Calculated properties

orthorhombic BaSrHfNbO₆ [Pmmm] / PBEsol+U / DOS near EF (about ±0.2 eV) 0.272 states/eV per atom
cubic HfCoSi [F-43m] / GGA-PBEsol / DOS near EF (about ±0.2 eV) 1.445 states/eV per atom / ⟨vF⟩ 1.724 10⁵ m/s / spin polarization near EF -24.90 % / shear modulus (VRH average) 50.16 GPa / VRH-averaged elastic modulus E 136.7 GPa / C11 265.3 GPa
TiSnTe4, sheet / PBE+SOC / DOS near EF (about ±0.2 eV) 0.477 states/eV per atom
Hf3AuZn2 [P-3m1] / DFT-LDA / DOS near EF (about ±0.2 eV) 0.968 states/eV per atom
hexagonal Pd₆InBBi [P-6] / LAK / DOS near EF (about ±0.2 eV) 0.306 states/eV per atom
gamma-TiAl [P4/mmm] / SCAN / DOS near EF (about ±0.2 eV) 0.755 states/eV per atom / ⟨vF⟩ 4.196 10⁵ m/s
rhombohedral FeMnSSe [R3m], -2.4% biaxial strain in the (10-10) plane / vdW-DF / DOS near EF (about ±0.2 eV) 0.466 states/eV per atom / ⟨vF⟩ 3.060 10⁵ m/s / spin polarization near EF 48.55 % / largest local magnetic moment (spin contribution) 3.597 Bohr magnetons
SrBaPb2S6 [I-42m], at 2 GPa / DFT-LDA (remark: doubtful) / DOS near EF (about ±0.2 eV) 0.087 states/eV per atom
C54 TiSi₂ [Fddd] / optB88-vdW / DOS near EF (about ±0.2 eV) 0.376 states/eV per atom
RbCd4As3 [R-3m], -1% biaxial strain in the (0001) plane / GGA-PBE (remark: doubtful) / DOS near EF (about ±0.2 eV) 0.032 states/eV per atom
trigonal AuGaSe₂ [P3m1] / TPSS / DOS near EF (about ±0.2 eV) 0.229 states/eV per atom / ⟨vF⟩ 3.725 10⁵ m/s
rhombohedral RhCu₃ [R-3m] / RPBE / DOS near EF (about ±0.2 eV) 0.710 states/eV per atom / ⟨vF⟩ 4.134 10⁵ m/s